Computed values

At the r²SCAN molecular dynamics level, the recoil ejection of Cl from the surface of H-passivated Si(100)-2×1 (one H on every dimer atom) after an uptake of 3.4 HCl/nm² (kick along the outward normal to the Cl atom, which has 1 Cl-Si bond to the surface and is outermost, 1.18 nm² cell at 0 K, one trajectory after a recoil of 4.685 eV) shows a force pulling the Cl back (at 10.31 fs) of 2.06 eV/Å, a force pulling the Cl back (at 22.53 fs) of 2.52 eV/Å, a force pulling the Cl back (at 37.93 fs) of 2.62 eV/Å, a force pulling the Cl back (at 59.93 fs) of 2.77 eV/Å and a force pulling the Cl back (at 136.93 fs) of 1.52 eV/Å.